DFT results

WC-type vanadium mononitride; RPBE+SOC (remark: doubtful); density of states within about 0.2 eV of the Fermi level 0.158 states/eV per atom